Compound  System  Theory  Remark  log10 of the reaction probability per surface collision at 250 °C
clean tungsten (110) surface  reaction SiH(NMe2)3 → Si(NMe2)3* + H* (SiH(NMe2)3 = tris(dimethylamino)silane) at a full inhibitor layer of butanethiol (bound by BuSH → C4H9* + S* + ½ H2; 2.7 per nm²), less one molecule per cell,, in-plane cell area 1.48 nm², pressure of the gas 10 Pa  transition-state theory on optB88-vdW//r2SCAN+rVV10  not checked against measurements; the inhibitors move aside, over an unknown barrier; with estimated vibrations  0.0